* Al_Si substitutional defect near the Si3N4/Al0.25Ga0.75N interface, polar-face model, d = 1.7 Å into a-Si3N4 from the metal-polar (0001) Al0.25Ga0.75N interface (#1), 4 N nearest neighbours: TASK (remark: one site in one model; one charge is only metastable; the glass itself may hold the carrier; the same calculation in HSE06 missed its lab check) 0/-1 trap level above the Al0.25Ga0.75N valence band edge 0.44 eV
* an Al vacancy near the interface of SiO2 on the polar faces of Al0.25Ga0.75N, 3.1 Å into the Al0.25Ga0.75N from interface 1, the metal face, (0001), of Al0.25Ga0.75N against SiO2, at a site bonded to 4 N: HISS (remark: one site in one model; a metastable level in HSE06; the defect moves or rebonds away from this site; not converged with the cell's size; the same calculation in HSE06 missed its lab check) +3/+2 trap level above the Al0.25Ga0.75N valence band edge 1.56 eV
* H interstitial defect near the Al2O3–Al0.25Ga0.75N(0001) interface, 0.9 Å inside Al0.25Ga0.75N from interface 2, where its N face (000-1) meets Al2O3, charge +1 geometry bonded to 1 N, charge -1 geometry bonded to 2 Al: r2SCAN (remark: one site in one model; one charge is only metastable; the H stays a proton, with its electrons on the stack's own atoms; the same calculation in HSE06 missed its lab check) +1/0 trap level above the Al0.25Ga0.75N valence band edge 4.02 eV